PBEsol predicts that Ba2O6TiZr in Amm2, orthorhombic (remark: doubtful) has a harmonic average of the effective mass of holes over crystal directions of 1.206 m_0.
PBEsol predicts that NaZnF3 in Pnma (+3% biaxial strain in the (001) plane, other dimensions held) (remark: doubtful) has a harmonic average of the effective mass of holes over crystal directions of 1.595 m_0.